DFT results

* α-quartz silica, gallium–arsenic complex (Ga_{Si}–As_{Si}), charge +1, spin 1/2, about C1 symmetry, nucleus: As with 4 O at 1.65 to 1.68 Å, part of the defect, 4.39 Å from the atom with the most spin: DD-PBE0 on HSE06 geometries (remark: HSE06, which gave the structure, may spread the hole too far; the isotropic part lacks core polarization) Fermi contact hyperfine constant of ⁷⁵As -1.41 MHz, axial component T of the As-75 hyperfine tensor (A∥ = a_iso + 2T) 0.17 MHz